Calculated properties

Formula; Space group; Theory; Result
W2YSi2C; P4/mmm, No. 123; DFT-PBEsol; "elastic constant C33 318.4 GPa; elastic constant C44 72.72 GPa; Drude plasma energy (mean over directions) 4.231 eV; Drude plasma energy (in the basal plane) 4.374 eV; Drude plasma energy (along c) 3.931 eV; resistivity times mean free path, ρλ (mean over directions) 14.33 10⁻¹⁶ Ω m²"
TiSc2N2; R-3m, No. 166; DFT-PBEsol; "elastic constant C33 275.9 GPa; elastic constant C44 8.53 GPa; Drude plasma energy (in the basal plane) 2.747 eV; resistivity times mean free path, ρλ (mean over directions) 32.95 10⁻¹⁶ Ω m²; resistivity times mean free path, ρλ (in the basal plane) 24.74 10⁻¹⁶ Ω m²; resistivity times mean free path, ρλ (along c) 97.94 10⁻¹⁶ Ω m²"
CaSb2ZrO6; R3; DFT-PBEsol; "elastic constant C33 38.66 GPa; elastic constant C44 18.41 GPa; Poisson's ratio (Hill average) 0.216; longitudinal speed of sound in a polycrystal 3.588 km/s; transverse speed of sound in a polycrystal 2.160 km/s; elastic Debye temperature 283.0 K"
Y2Ga; I4/mcm; DFT-PBEsol; "elastic constant C33 85.02 GPa; elastic constant C44 25.78 GPa; Drude plasma energy (mean over directions) 2.850 eV; Drude plasma energy (in the basal plane) 2.486 eV; Drude plasma energy (along c) 3.465 eV; resistivity times mean free path, ρλ (mean over directions) 14.59 10⁻¹⁶ Ω m²"
Y2CoCuC; P4/mmm; DFT-PBEsol; "elastic constant C33 363.1 GPa; elastic constant C44 37.34 GPa; Drude plasma energy (mean over directions) 3.990 eV; Drude plasma energy (in the basal plane) 3.560 eV; Drude plasma energy (along c) 4.735 eV; resistivity times mean free path, ρλ (mean over directions) 15.56 10⁻¹⁶ Ω m²"
Ga6NbTi; P4/mmm, No. 123; DFT-HSE06; "elastic constant C33 248.8 GPa; elastic constant C44 89.54 GPa; Poisson's ratio (Hill average) 0.194; longitudinal speed of sound in a polycrystal 5.840 km/s; transverse speed of sound in a polycrystal 3.598 km/s; elastic Debye temperature 472.9 K"
PtSnS2Se2; P-3m1, No. 164; rVV10; "elastic constant C33 32.07 GPa; elastic constant C44 13.70 GPa; Poisson's ratio (Hill average) 0.289"
Hf2N2O; I4/mmm; DFT-r2SCAN; "elastic constant C33 288.0 GPa; elastic constant C44 22.89 GPa; Poisson's ratio (Hill average) 0.377; longitudinal speed of sound in a polycrystal 5.503 km/s; transverse speed of sound in a polycrystal 2.443 km/s; elastic Debye temperature 318.3 K"
Pb8S3Se4Te; R3m; DFT-PBEsol; "elastic constant C33 77.56 GPa; elastic constant C44 48.46 GPa; Poisson's ratio (Hill average) 0.264; longitudinal speed of sound in a polycrystal 3.417 km/s; transverse speed of sound in a polycrystal 1.933 km/s; elastic Debye temperature 211.0 K"
AlCuNb4; I422, No. 97; DFT-PBEsol; "elastic constant C33 263.9 GPa; elastic constant C44 102.7 GPa; Poisson's ratio (Hill average) 0.301; longitudinal speed of sound in a polycrystal 6.037 km/s; transverse speed of sound in a polycrystal 3.223 km/s; elastic Debye temperature 422.5 K"
Ti2Co3Al; R-3m; DFT-PBEsol; "elastic constant C33 341.4 GPa; elastic constant C44 80.70 GPa; Poisson's ratio (Hill average) 0.277; longitudinal speed of sound in a polycrystal 7.078 km/s; transverse speed of sound in a polycrystal 3.929 km/s; elastic Debye temperature 562.5 K"
AlIn4PAs4; I-4m2, No. 119; DFT-PBEsol; "elastic constant C33 85.17 GPa; elastic constant C44 39.05 GPa; Poisson's ratio (Hill average) 0.289; Vickers hardness (empirical estimate) 4.485 GPa; longitudinal speed of sound in a polycrystal 4.417 km/s; transverse speed of sound in a polycrystal 2.406 km/s"
TaNiCuSi2; I-4m2; SG4; "elastic constant C33 298.4 GPa; elastic constant C44 89.53 GPa; Poisson's ratio (Hill average) 0.336; longitudinal speed of sound in a polycrystal 5.725 km/s; transverse speed of sound in a polycrystal 2.845 km/s; elastic Debye temperature 405.5 K"
RuVNb4; P4/mmm, No. 123; DFT-PBEsol; "elastic constant C33 319.3 GPa; elastic constant C44 41.88 GPa; Drude plasma energy (mean over directions) 6.154 eV; Drude plasma energy (in the basal plane) 6.660 eV; Drude plasma energy (along c) 4.990 eV; resistivity times mean free path, ρλ (mean over directions) 7.491 10⁻¹⁶ Ω m²"
LiNa2Sb; P6_3/mmc, No. 194; DFT-PBEsol; "elastic constant C33 48.59 GPa; elastic constant C44 13.51 GPa; Poisson's ratio (Hill average) 0.197; longitudinal speed of sound in a polycrystal 4.048 km/s; transverse speed of sound in a polycrystal 2.486 km/s; elastic Debye temperature 278.0 K"
InAg2LaO4; P-3m1, No. 164; DFT-PBEsol; "elastic constant C33 234.8 GPa; elastic constant C44 8.31 GPa; Poisson's ratio (Hill average) 0.406"